Within HSE06, a neutral Nb vacancy in trigonal Ta<sub>4</sub>Nb<sub>2</sub>C<sub>3</sub> in P31m, no. 157 (27-atom cell) is found to have a density of states N(E) averaged over approximately E<sub>F</sub> ± 0.4 eV of 0.308 states/eV per atom.
Within PBEsol, a Ni atom occupying a Pd lattice site in tetragonal ScPdAuCu in I-4m2, no. 119 (1 in 8) is found to have a density of states N(E) averaged over approximately E<sub>F</sub> ± 0.4 eV of 0.366 states/eV per atom.